First-principles data

Calculations on a surface Cu atom (bonded to H and 9 Cu; level with the adsorbate-free surface's top heavy atom; one of 3 alike) beside the adsorbed product of the step NMe2* → MeN=CH2* + H* (earlier: NMe2 is adsorbed alone) on clean Cu(111) surface (adsorption density 1.14 nm⁻²) with r2SCAN ΔSCF on r2SCAN+rVV10 geometries (remark: its lab check passed, but had no case like this; the product may have lower forms) yield a Cu 2p3/2 core-level binding energy (CLBE, Fermi-level reference, aligned to one measured peak) of 932.73 eV, a Cu 2p3/2 binding energy shift relative to the substrate peak of -0.07 eV, a Cu 2p3/2 BE shift from the substrate line (initial-state part only) of -0.14 eV and a ΔBE_final(Cu 2p3/2) vs. substrate peak of 0.07 eV.
With r2SCAN ΔSCF on r2SCAN+rVV10 geometries, we obtain for a surface Cu atom (bonded to O, and to Cl of the adsorbate; 0.5 Å below the adsorbate-free surface's top heavy atom) beside reacted AlMe2Cl (split into CH3AlCl (on Cu and O) and CH3O (with O from the slab, with no bond to the surface)) on Cu2O(111) (clean surface) (adsorption density 0.81 nm⁻²) (remark: its lab check passed, but had no case like this; another termination may be more stable; the surface is metastable, as it has a lower form; its calibration, in a metal, may not carry over; other products may be lower; less sure for a transition metal in a compound) a binding energy Eb of the copper 2p3/2 level with respect to the vacuum level of the surface without adsorbates (calibrated to one measured line) of 937.90 eV.